Calculated properties

DFT (LDA) gives neutral V_Y in cubic Ba2YAuO6 in Fm-3m (periodic cell with 40 atoms) a total magnetization of the cell of 2.999 Bohr magnetons and a largest local spin magnetic moment μ_spin of 0.292 Bohr magnetons.
DFT-r2SCAN predicts that Te_B in triclinic Ga3BAs4 in P1 (1 out of 4) has a lattice parameter along the a axis of 3.994 Å, a cell length b of 6.704 Å, a cell parameter along the c axis of 6.763 Å, an average distance from the dopant site to its 4 nearest neighbors of 2.772 Å and a per-atom volume change ΔV/V_0 of 4.833 %.